Simulation summary

[r2SCAN meta-GGA] Li2BeH4 (space group Pc): hydrostatic charge constant (d_h) = 9.8 pC/N, highest piezoelectric charge constant in shear = 49.2 pC/N, maximum thickness-shear electromechanical coupling coefficient k² = 24.4 %
[r2SCAN+rVV10] orthorhombic SnBa3S (space group Pnma): volume = 41.4 Å³/atom
[r2SCAN meta-GGA] monoclinic lithium metaborate: ρ = 2.24 g/cm^3, signed distance to the hull of all other phases (positive above) = 16 meV atom⁻¹, atomization energy per atom = 5.91 eV per atom [lab value: density = 2.18 g/cm³]
[r2SCAN+D4] Li2IBr (space group P3m1) (remark: without LO-TO splitting): ω_max(Γ) = 341 1/cm
[r2SCAN meta-GGA] cubic PtPdMgLi (space group F-43m): formation enthalpy = -0.67 eV per atom
[r2SCAN meta-GGA] triclinic Hf3Ba3GeS10 (space group P-1): electronic part of the relative permittivity (ε_el) = 7.33
[r2SCAN meta-GGA] Rb2LiSeI (space group P4/nmm): ion-clamped dielectric constant (r²SCAN) = 3.23
[r2SCAN+rVV10] TlCuSe2 (space group I-42d): ρ = 7.00 g/cm^3, signed distance to the hull of all other phases (positive above) = 10 meV atom⁻¹, atomization energy per atom = 3.25 eV per atom, N(E_F) = 0.02 per eV per atom [lab value: density = 7.08 g/cm³ (chalcopyrite)]